Calculated properties

Within PBE, Hf$_2$N$_2$S (space group P6$_3$/mmc) is found to have a formation energy of -1.8 eV/atom. RbScH$_4$ (space group I$\bar{4}$m2) was studied in MACE-MPA-0+D3(BJ) (machine-learned potential), where its lowest optical phonon at the zone centre (negative if imaginary) equals -232.7 cm⁻¹.